binary-encounter-Bethe (BEB) theory on Hartree-Fock orbitals with an ωB97M-V threshold gives gaseous Mg(SiMe3)Cl (name: chloro(trimethylsilyl)magnesium) (remark: not checked against measurements) a kiz (Maxwellian, Te = 2 eV) of 6.5e-16 m³/s, a kiz (Maxwellian, Te = 3 eV) of 4.7e-15 m³/s, a kiz (Maxwellian, Te = 5 eV) of 2.8e-14 m³/s and a kiz (Maxwellian, Te = 10 eV) of 1.4e-13 m³/s. r2SCAN on HSE06 geometries gives F on C's site next to Si on C's site in 4H-SiC (P63mc) (4H polytype, charge 0, spin 1/2, on the quasi-cubic site of C and the quasi-cubic site of C, about C1 symmetry, nucleus: C with 4 Si at 1.86 to 1.91 Å, 4.98 Å from the atom with the most spin) (remark: in a test radical the isotropic part was over 25% off the all-electron value) an isotropic ¹³C hyperfine coupling constant of 37.1 MHz and an anisotropic ¹³C HFC A_aniso (A∥ = A_iso + 2A_aniso) of 5.09 MHz. HSE06 gives the point defect Bi_Hf in monoclinic hafnium dioxide (charge 0, spin 1/2, about C1 symmetry, nucleus: O with 3 Hf at 2.15 to 2.23 Å and 1 Bi at 2.29 Å, 2.29 Å from the atom with the most spin) (remark: this charge is never the stable one) a smallest-magnitude principal value of the ¹⁷O hyperfine tensor of -11.0 MHz, a ¹⁷O principal hyperfine coupling constant (middle by magnitude) of -11.0 MHz, an oxygen-17 hyperfine interaction tensor eigenvalue farthest from zero of -56.0 MHz and a core-polarization contribution to the ¹⁷O isotropic hyperfine coupling constant of 12.4 MHz. optB88-vdW//rev-vdW-DF2 gives the splitting of an adsorbed H₂ molecule into 2 H adatoms on F-precovered Ir(211), F coverage 14.6 nm⁻² (simulation cell of 1.09 nm² in the surface plane) (remark: the same calculation in rev-vdW-DF2 missed its lab check on clean surfaces' barriers; the layer has a lower arrangement that the search missed; the layer rearranges into a higher form than its reference, and a lower one may exist; getting through the layer probably has a higher barrier) a reaction barrier measured from the adsorbed reactant of 0.33 eV and a transition-state energy relative to the gas-phase reactant of 0.24 eV. optB88-vdW//rev-vdW-DF2 predicts that AlCpCl adsorbed on Al/Cu-terminated η2-CuAl(001) (axes b < c < a) (remark: the same calculation in rev-vdW-DF2 missed its lab check) has a formation energy (reference phases: Al(s), CH₄(g), HCl(g), H₂(g)) of 3.33 eV. optB88-vdW//rev-vdW-DF2 gives the reaction SiH2I2* → SiH2I* + I* on Ru/Si-terminated CsCl-type RuSi(110) precovered with 12.3 O per nm² (0.97 nm² cell) (remark: the same calculation in rev-vdW-DF2 missed its lab check on clean surfaces' barriers; the layer has a lower arrangement that the search missed; the surface itself rearranges; counts from the reactant's rearranged layer; the search may have missed a lower arrangement of the layer; may include a further rebuilding of the surface) a transition-state energy relative to the gas-phase reactant of 0.80 eV. r2SCAN+rVV10 gives the reaction N-H* + N-Zr(C5H5)(NMe2)2* → (N)2Zr(C5H5)(NMe2)* + HNMe2 (later ligand exchange; following N-H* + ZrCp(NMe2)3 → N-Zr(C5H5)(NMe2)2* + HNMe2; the grafted Zr is bonded to one NH of the surface) on β-Si3N4(0001) with 6.0 NH2 and 6.0 NH per nm² (1.50 nm² cell) (remark: may be largely strain) a calculated post-reaction bandgap of the thin slab with surface states included and any volatile product desorbed of 3.68 eV. HSE06 ΔSCF on r2SCAN+rVV10 geometries gives a Co atom (bonded to 5 C and Co, and to Ge of the surface) of intact adsorbed dicobalt hexacarbonyl tert-butylacetylene on pristine p(2×2)-reconstructed Ge(100) with buckled dimers (coverage = 0.78/nm2) (remark: not checked against measurements; partly dissociated, with a bond stretched by over 18%; less sure for a transition metal in a compound) a core-level Co 2p3/2 binding-energy shift (relative to Co bonded to 5 C and Co in gaseous CCTBA) of -1.66 eV. RPBE//r2SCAN+rVV10 predicts that the ligand transfer F* + Ga(NMe2)3 → NMe2* + GaF(NMe2)2, which hands NMe2 to a top Al atom (originally bonded to 6 F) on six-coordinate site of α-AlF₃(01-12) (lateral cell area of 1.92 nm²) (remark: r2SCAN+rVV10 missed its lab check on barriers; the saddle may be that of another motion) has an E(TS) − E(adsorbed state) of 1.69 eV, a relative energy of the transition state, with the separated reactants as zero of 1.21 eV, a backward barrier from the adsorbed product state of 0.95 eV and a largest cumulative energy rise from any state to a later one on the reaction and desorption pathway of 1.69 eV. PBEsol on HSE06 geometries predicts that an O_As-As_Ga pair in GaAs (gallium monoarsenide) (charge 0, spin 1/2, about C3v symmetry, nucleus: Ga with 1 O at 1.98 Å and 3 As at 2.45 to 2.51 Å, 3.82 Å from the atom with the most spin, mean of 3 alike) (remark: this charge is never the stable one; the cell is far too small for this state) has a Voronoi atomic spin population ρ of 0.046 electrons. r2SCAN+rVV10 predicts that the band of the skeletal bend at C bonded to O and Ru (mixed with the symmetric Ru-C stretch of C bonded to O and Ru; skeletal bend at Ru bonded to six C and O; the 2nd highest in wavenumber of 3 such; one mode per cell) at the reacting site after the step Ru(chd)(CO)3 → Ru(chd)(CO)2* + CO (chd = 1,3-cyclohexadiene) on α-cristobalite SiO2(101) with 4.9 single silanols per nm² (1.6 nm² cell) (remark: not checked against measurements; the product may have lower forms) has an out-of-plane IR intensity per cell of 0.0 km/mol. r2SCAN predicts that the point defect Br_O in ZnO (zinc monoxide) (defect charge of +1) has a bromine–zinc distance for the 3 closest zinc neighbors of 2.45 Å, a Br–Zn bond-stretching stiffness for each of the 3 Zn atoms closest to Br of 3.7 eV/Å², a 4th shortest Br–Zn interatomic distance of 2.51 Å and a bond-stretching force constant k between Br and its 4th closest Zn atom of 2.8 eV/Å². r2SCAN gives a freestanding 0.39-nm-thick (111)-oriented thin film of TaC (tantalum(IV) carbide) (Fm-3m) (3 atomic planes thick, tantalum outermost on each side) (remark: this method missed its lab check on elements' work functions) a Φ of 4.86 eV. PBEsol on HSE06 geometries gives a S_O-Li_Ga pair in monoclinic gallia (charge -1, spin 1/2, on the Ga site with 4 O at a mean 1.84 Å and the O site with 3 Ga at a mean 1.91 Å, about Cs symmetry, nucleus: O with 3 Ga at 1.83 to 1.95 Å, 2.96 Å from the atom with the most spin, mean of 2 alike) (remark: this charge is never the stable one) an isotropic hyperfine parameter a for ¹⁷O of -7.01 MHz, a ¹⁷O anisotropic hfi parameter (A∥ − a)/2 of -4.88 MHz, a ¹⁷O quadrupolar coupling constant CQ of 5.44 MHz and a Voronoi atomic spin population ρ of 0.030 electrons. HSE06 predicts that the point defect K_Ga in GaN (gallium mononitride) (charge +1, spin 3/2, about Cs symmetry, nucleus: Ga with 4 N at 1.95 Å, 2.79 Å from the atom with the most spin) (remark: a state with opposed spins is lower; the ground state is unsure) has a ⁶⁹Ga quadrupole coupling constant of -1.13 MHz, an EFG asymmetry parameter η of 0.07, a Voronoi atomic spin population ρ of -0.003 electrons, a l = 0 projected spin population in the atom's PAW sphere of -0.001 electrons and a spin-up minus spin-down p occupation in the atom's PAW sphere of -0.004 electrons. r2SCAN ΔSCF predicts that a Zn atom (with a share of the trapped electrons; neighbours O at 1.96, 2.00 and 2.17 Å; nearest metal Zn at 2.57 Å; 1.63 Å from the defect) at an O vacancy (charge 0; the missing O was bonded to 4 Zn; nearest metals Zn at 1.6 Å, Zn at 1.8 Å, Zn at 1.9 Å, Zn at 2.6 Å and Ga at 3.5 Å) in a-InGaZnO (In:Ga:Zn = 1:3:6) (remark: not checked against measurements; a learned potential made the glass) has a Zn 2p BE shift vs. mean Zn BE of the defect-free film of -0.03 eV. r2SCAN predicts that the point defect Nᵢ in bixbyite indium sesquioxide (spin state with total moment 2 μB for defect charge +1 and 1 μB for defect charge 0) (remark: such energies were too low in their lab check) has a vertical optical transition energy for electron ionization at q = 0 of 1.10 eV. HSE06 gives the point defect Cr_C in C (carbon) (Fd-3m) (charge -1, spin 1/2, about D2d symmetry, nucleus: C with 4 C at 1.53 to 1.55 Å, 3.91 Å from the atom with the most spin, mean of 4 alike) a principal ¹³C hyperfine coupling constant of smallest magnitude of 0.58 MHz, a principal ¹³C hyperfine coupling constant of intermediate magnitude of 0.64 MHz, a principal ¹³C hyperfine coupling constant of largest magnitude of 1.85 MHz and a core polarisation term of the ¹³C isotropic HFCC of -0.09 MHz. HISS + transition-state theory with a kT/h prefactor predicts that a regular Si-O bond near the interface of SiO2 on relaxed Si0.25Ge0.75(001) (2.1 Å into the amorphous SiO2 from interface 1, total charge 0, reaction: among the atoms of Si-O + H2, a step that breaks Si-O and H-H and forms Si-H and O-H) (remark: one path at one site in one model; a more direct path may be much lower; not checked against measurements) has a log10 kf (kf in s⁻¹, ZPE-corrected) at 125 °C of -28.8, a log10 kf (kf in s⁻¹, ZPE-corrected) at 400 °C of -11.5, a log10 of the ZPE-corrected reverse rate constant in s⁻¹ at 125 °C of -2.7 and a log10 of the ZPE-corrected reverse rate constant in s⁻¹ at 400 °C of 3.9. r2SCAN+rVV10 predicts that the band of the O-H stretch of OH bonded to Ga and Zn (one mode per cell) at the reacting site after the step O-H* + O-AlCl2* → (O)2AlCl* + HCl (earlier: AlCl3 monomer binds at O-H and loses Cl as HCl) on amorphous InGaZnO₄ with a surface OH density of 6.9 nm⁻² (lateral cell size 1.2 nm²) (remark: one small patch, and a learned potential made the glass; other bonds also changed, which the equation doesn't show; the product may have lower forms) has an avg. bond length (stretching bonds) of 0.962 Å and a Cartesian interatomic force constant along the bond of 49.7 eV/Å². HSE06 predicts that a normal Ga-O bond near the interface of a-SiO₂ on beta-Ga₂O₃(-201) (0.0 Å into the β-Ga2O3 from interface 1, total charge 0, reaction: Ga-O + NH3 → Ga-NH2 + H-O) (remark: one path at one site in one model; an end point may not be fully relaxed; more than one step, with one saddle converged; not checked against measurements) has a relative energy of the transition state (zero: separated neutral site and NH₃ gas molecule) of 1.13 eV. r2SCAN on HSE06 geometries predicts that a Cuᵢ-Mg_Al pair in alpha-aluminium oxide (charge -1, spin 1/2, about C3 symmetry, nucleus: Al with 3 O at 1.79 Å and 1 Cu at 2.12 Å, with the most spin) (remark: this charge is never the stable one) has a ²⁷Al CQ of -16.1 MHz and a Voronoi atomic spin population ρ of 0.271 electrons. HSE06 predicts that the point defect Br_O in ordered Hf₀.₅Zr₀.₅O₂ (Cmmm) (at the 4g position coordinated by 1 Hf and 2 Zr atoms, mean bond length 2.10 Å) (remark: a lower state may be missing; a charge may not be stable; the host's gap may be too narrow; this method missed its lab check) has a transition level ε(+1/0) measured down from the CBM of 0.39 eV and a transition level ε(0/-1) measured down from the CBM of 0.36 eV. HSE06 gives an O vacancy near the interface of HfO2/SiO2 on Si(001) (model 2) (a-HfO₂, 3.7 Å from interface 3 = 2nd SiO₂/HfO₂ interface, 3×Hf coordination) (remark: one site in one model; this method missed its lab check) an isotropic Hf-177 hyperfine coupling constant of the atom with the largest spin density, charge state +1 of 109.1 MHz. rev-vdW-DF2 gives (CH3)3CNH2 adsorbed on Mo(110) precovered with 1.7 PhEt per nm² (1.75 nm² cell, PhEt: ethylbenzene) (remark: the search may have missed a lower arrangement of the layer) a nearest surface Mo distance from adsorbate N of 2.34 Å, a carbon–carbon bond length in the adsorbate of 1.53 Å and a d(C–N) in the adsorbate of 1.51 Å. r2SCAN-D4//ωB97X-D3(BJ) gives gaseous Ti(NMe2)3(SMe) (name: tris(dimethylamido)(methanethiolato)titanium) (remark: not checked against measurements) an ionisation energy (vertical) of 7.14 eV, an IP_ad of 6.80 eV, an adiabatic electron affinity of 0.49 eV and a vertical detachment energy (VDE) of the anion of 0.92 eV. harmonic transition-state theory on r2SCAN+rVV10//rev-vdW-DF2 predicts that Si₃H₈* ⟶ SiH₃SiHSiH₃* + H* on a 10.1 nm⁻² F-precovered, Si-terminated RhSi(011) surface (MnP type, b < a < c) (simulation cell of 1.58 nm² in the surface plane) (remark: the same calculation in rev-vdW-DF2 missed its lab check on clean surfaces' barriers; the surface itself rearranges; the layer rearranges into a lower form than its reference; the layer has a lower arrangement that the search missed; counts from the reactant's rearranged layer; the top may be too high, as its layer is in a higher form than the reactant's; may include a further rebuilding of the surface; DFT didn't follow the whole path) has a log10 of the rate constant of the forward reaction in s⁻¹ at 200 °C of 11.3, a log10 of the rate constant of the forward reaction in s⁻¹ at 300 °C of 11.6 and a log10 of the rate constant of the forward reaction in s⁻¹ at 400 °C of 11.8. HSE06 on r2SCAN geometries gives an O atom (bonded to 1 In and 3 Zn; 2.62 Å from the defect) at an O vacancy (charge 0; the missing O was bonded to 1 In and 3 Zn; nearest metals Zn at 1.8 Å, Zn at 1.9 Å, In at 2.2 Å, Zn at 2.8 Å and Zn at 3.4 Å) in a-In-Zn-O (cation ratio In:Zn = 1:3) (remark: such values missed their lab check; a learned potential made the glass) an oxygen-17 quadrupolar coupling C_Q of -1.68 MHz. PBE0-D3(BJ)//ωB97X-D3(BJ) gives the post-reaction complex of the gas-phase protolysis Ir(NH₂)F₅ + NH₃ → Ir(NH₂)₂F₄ + HF (spin quartet) (remark: not checked against measurements; strong spin-orbit coupling is left out) a 298 K enthalpy referenced to the isolated reactants of -115.8 kJ/mol. r2SCAN gives an O vacancy with added NH near the interface of amorphous La₂O₃ on amorphous SiO₂ (0.5 Å into the a-La₂O₃ from interface 1) (remark: one site in one model; this method missed its lab check) an equilibrium N-H bond length, charge state 0 of 1.020 Å, a harmonic N-H stretch wavenumber, charge state 0 of 3446 1/cm, a N-H stretch wavenumber with anharmonic correction, charge 0 of 3294 1/cm, a harmonic N–deuterium stretch wavenumber, q = 0 of 2518 1/cm and an anharmonic N-D stretching frequency, charge state 0 of 2436 1/cm. r2SCAN gives substitutional Ta on Si sites at the (131) twin boundary of C54-TiSi₂ (1 solute atom per 0.73 nm², axes chosen with a < b < c) (remark: not checked against measurements) a Rice-Wang strengthening energy per solute atom (positive = strengthening, negative = embrittling), solute left at its as-cleaved site of 0.08 eV, a ΔW_sep (solute at its as-cleaved surface site) of 0.02 J/m^2 and an E(solute at its as-cleaved free-surface site) − E(solute substituted in bulk TiSi₂) of -0.97 eV. HSE06 predicts that Zn-site Al near the a-Al₂O₃/a-InGaZn₄O₇ interface (2.4 Å into the amorphous InGaZn4O7 from interface 2, at a site bonded to 4 O, Fermi level at the VBM of amorphous InGaZn4O7, against fcc Al and hcp Zn) (remark: one site in one model; a hybrid's energy for a metal is a doubtful reference; not checked against measurements) has a formation energy of the +1 charge state of -6.05 eV.